DFT results

orthorhombic Fr2Ni3S4(110) surface (#69) (7.6 Å thin film) was studied in hybrid DFT (HSE06), where its electron affinity equals 3.0 eV.

Within r²SCAN+rVV10, a 2D sheet of orthorhombic PbO (#62) (4 monolayers) is found to have an electron affinity of 2.6 eV.

Within DFT (PBEsol), the (100) surface of FrCuO2 (Cmcm) (11.0 Å film) is found to have an electron affinity of 2.8 eV.

The (010) surface of KCl2 (C2/m) (8.6 Å film) was studied in DFT (PBEsol), where its electron affinity equals 4.2 eV.

trigonal CsTlTe(11-20) surface (#156) (9.9 Å thin film) was studied in TASK, where its electron affinity equals 0.7 eV.

A 2D sheet of Ga4Te2SeS was studied in DFT (r2SCAN), where its electron affinity equals 3.9 eV.

Within vdW-DF-C09, the (11-20) surface of YInSe3 (R3c) (3.5 Å film) is found to have an electron affinity of 3.7 eV.

Within DFT (r2SCAN), a neutral Zr vacancy in a sheet of ZrI2 (36-site supercell) is found to have an electron affinity of 3.8 eV.